Formula & Space group & lab value & Theory & Remark & E_f [eV/atom] \\
\hline
Hf4N & Pm-3m & - & GGA-PBEsol & - & -0.80 \\
monoclinic BaPtP2 & P2/m, no. 10 & - & BEEF-vdW & - & -0.91 \\
tetragonal Ti4TaAg3Al2 & P4mm, no. 99 & - & GGA-PBEsol & - & -0.12 \\
tetragonal Ca2MgIn3Zn6 & I4mm, no. 107 & - & GGA-PBEsol & - & -0.08 \\
cubic V2Rh & Fd-3m, no. 227 & - & PET-OMat-S (machine-learned potential) & - & -0.18 \\
monoclinic SrAsH & P2_1/m, no. 11 & - & r²SCAN & - & -0.88 \\
orthorhombic Zr3Mg & Pmmm, no. 47 & - & r²SCAN-L & - & 0.03 \\
cubic Cd3Nd & Fm-3m, no. 225 & - & r²SCAN & not the ground state & -0.32 \\
monoclinic Ti6AlIn2N3 & C2/m, no. 12 & - & GGA-PBEsol & - & -1.20 \\
hexagonal NaRbTe & P-62m, no. 189 & - & PBEsol+D3 & doubtful: it includes the strain energy of another functional's geometry & -0.77 \\
orthorhombic Ta4WMo & Amm2, no. 38 & - & PET-OMat-S (machine-learned potential) & - & -0.10 \\
monoclinic La2YLuO6 & P2_1/c, no. 14 & - & WC & doubtful: it includes the strain energy of another functional's geometry & -3.72 \\
tetragonal Zr8Ni3Ge & P422, no. 89 & - & GGA-PBEsol & - & -0.42 \\
monoclinic Pb3Zn2Se2Te3 & Cm, no. 8 & - & r²SCAN & - & -0.49 \\
trigonal Hf2TiRh9 & P-3m1, no. 164 & - & HSE & - & -0.87 \\
monoclinic CsHSe & P2_1/m, no. 11 & CsHSe (Pm-3m): formation enthalpy -36.7 kcal/mol (298 K) & DFT-LDA & doubtful: it includes the strain energy of another functional's geometry & -0.74 \\
tetragonal Na4OCl2 & I4/mmm, no. 139 & - & GGA-PBEsol & - & -1.57 \\
cubic MoIrGe & F-43m, no. 216 & - & DFT-LDA & - & -0.08 \\
tetragonal Ga2AlBP4 & I-42m, no. 121 & - & r²SCAN-L & - & -0.45 \\
tetragonal GeSi4C4Sn & I-4, no. 82 & - & PET-OMAD-S (machine-learned potential) & - & 0.15 \\
PbFBr & P4/nmm & - & HSE & - & -1.74 \\
PdTl2F6 & Fm-3m & - & BLYP & - & -1.80 \\
Cu2InBTe2Se2 & P1 & - & HSE & - & -0.27 \\
Cs2KInCl6 & R-3 & - & r²SCAN & - & -2.00 \\